Simulation summary

Compound & Space group & System & Method & Remark & Result \\
\hline
orthorhombic HfO₂ & Pca2₁, no. 29 & fluorine-vacancy pair (F_O–V_O), charge 0, spin 1/2, on the O site with 3 Hf at a mean 2.10 Å and the O site with 4 Hf at a mean 2.18 Å, about C1 symmetry, nucleus: Hf with 6 O at 2.03 to 2.23 Å, 3.35 Å from the atom with the most spin & PBEsol on HSE06 geometries & the electron may be partly the host's own & integrated spin magnetization in the atom's Voronoi volume 0.102 electrons \\
gas-phase formation of MoCl₂I₃ and HCl from MoCl₃I₂ and HI by protonolysis & - & - & ωB97M-V//ωB97X-D3(BJ) & - & quantum tunnelling correction factor at 100 °C from the Eckart model for the highest transition state 1.2; quantum tunnelling correction factor at 200 °C from the Eckart model for the highest transition state 1.1; quantum tunnelling correction factor at 300 °C from the Eckart model for the highest transition state 1.1; quantum tunnelling correction factor at 400 °C from the Eckart model for the highest transition state 1.1 \\
amorphous In-Ga-Zn-O (In:Ga:Zn = 5:1:6) & - & O atom (bonded to 2 In and 2 Zn; 2.90 Å from the defect) at interstitial H (charge +1; as a hydroxyl; nearest metals Zn at 2.2 Å, In at 2.5 Å, Zn at 2.5 Å, In at 2.5 Å and In at 2.6 Å) & HSE06 on r2SCAN geometries & such values missed their lab check; a learned potential made the glass & ¹⁷O C_Q 2.30 MHz \\
Ru & P63/mmc & cleavage through a sheet of Mo on Ru sites in the (0001) plane, 3.95 Mo per nm² or 1 per 4 primitive cells of the plane, neutral cell, cut between atomic planes 2.13 Å apart & r2SCAN+rVV10 on r2SCAN geometries & not checked against measurements & change in work of separation per Mo solute atom vs. the undoped crystal, without surface relaxation 0.05 eV; σ_max of the rigid traction–separation curve (estimated at the r²SCAN peak position) 41.9 GPa; relative change in peak traction compared with the pure crystal, estimated at the r2SCAN peak opening -0.3 % \\
H segregated at the Σ5 (210)[001] symmetric tilt grain boundary in fcc Au & - & one solute atom per 0.76 nm² & RPBE & only its sign in r2SCAN was checked against measurements & Rice-Wang change in cleavage work per impurity atom (negative when embrittling), impurity at its minimum-energy site on either cleaved surface -0.47 eV \\
cubic O₃Y₂ & - & calcium-silicon pair (Ca_Y–Si_Y), charge 0, C1 symmetry, local vibrational mode: the 4th highest of 4, mainly a stretch of O-Si & r²SCAN & its lab check passed, but had no case like this & ²⁸Si→³⁰Si isotope shift of the harmonic frequency for the defect's Si atom -3.2 1/cm; harmonic wavenumber shift Δν for ¹⁸O-for-¹⁶O substitution at one oxygen atom 1.69 Å from the defect's silicon -18.9 1/cm \\
bimolecular gas-phase abstraction step GeH₃ + SiCl(CH₃)₃ → GeH₃Cl + Si(CH₃)₃ & - & - & PW6B95-D3(BJ)//ωB97X-D3(BJ) & the same calculation in ωB97M-V missed its lab check on activation energies & activation enthalpy ΔH‡ at 298 K for the doublet pathway from isolated reactants 99.3 kJ/mol \\
bare InP(001)(2×4) mixed-dimer surface & - & reaction CCl4(g) → CCl3* + Cl* (dissociative adsorption; CCl3 goes to the P atom and Cl to the In atom) at the two atoms of one dimer (bare In and bare P), 2.77 nm² cell & transition-state theory on HSE06-D3(BJ)//r2SCAN+rVV10 & r2SCAN+rVV10 missed its lab check on barriers & log10(rate/s⁻¹) per free site from the gas at 1 Torr, 400 °C 1.3; log10(rate/s⁻¹) per free site from the gas at 1 Torr, 550 °C 1.6; log10(rate/s⁻¹) per free site from the gas at 1 Torr, 700 °C 1.9; lg(k/s⁻¹), adsorbed state → TS, at 400 °C 8.5; lg(k/s⁻¹), adsorbed state → TS, at 550 °C 9.4; lg(k/s⁻¹), adsorbed state → TS, at 700 °C 9.9 \\
Si vacancy with added 4 H near the interface of HfO2/SiO2 on Si0.75Ge0.25(001) strained to Si & - & 3.1 Å into the Si0.75Ge0.25 from interface 1, the upper (001) face of Si0.75Ge0.25 against SiO2 & r²SCAN & one site in one model; not checked against measurements & binding energy (positive if bound) relative to 4 separate atoms of interstitial H 6.6 Å into the Si0.75Ge0.25 (Fermi level at the VBM of Si0.75Ge0.25) 8.09 eV \\
surface reaction Mo(CO)₆* → Mo(CO)₅* + CO* over Si-terminated tetragonal MoSi₂(112) pre-covered by 19.4 Mo atoms per square nanometre & - & 1.65 nm² cell & optB88-vdW//rev-vdW-DF2 & the same calculation in rev-vdW-DF2 missed its lab check on clean surfaces' barriers; only an estimate, as no saddle converged; the clean surface's value is doubtful & ΔETS relative to the clean surface (gas-phase reference for both) -5.01 eV \\
AlH(N(CH3)2) adsorbed on Al-terminated D023-ZrAl3(110) & - & - & rev-vdW-DF2 & this method missed its lab check & formation energy relative to Al(s), CH₄(g), NH₃(g) and H₂(g) 0.26 eV \\
amorphous In-Ga-Zn-O (In:Ga:Zn = 3:2:1) & - & Ga atom (bonded to 4 O; 3.14 Å from the defect) at interstitial H (charge -1; as a hydroxyl; nearest metals Zn at 2.2 Å, Zn at 2.4 Å, Zn at 2.5 Å, In at 3.0 Å and In at 3.1 Å) & HSE06 on r2SCAN geometries & such values missed their lab check; a learned potential made the glass; the structure isn't a minimum in HSE06; it may ionize in a larger cell; metals trap two of the electrons, and in HSE06 such forms are almost never as stable as charge +1 & ⁷¹Ga quadrupolar coupling constant C_Q 14.8 MHz \\